First-principles data

| Compound | Symmetry | System | Functional | Remark | Result |
|---|---|---|---|---|---|
| HfPt₂S₆ | R3̄, rhombohedral | two-dimensional (2D) nanosheet, number of layers: 2 | HSE06+D3 | doubtful | orientationally averaged effective hole mass (harmonic average) 0.804 m_e |
| Ba₂PtGa | R3m, rhombohedral | (112̄0) slab, 9.0 Å thin film | r2SCAN+D3(BJ)-ATM | - | N(E) within ~0.2 eV of E_F 0.763 states/eV per atom |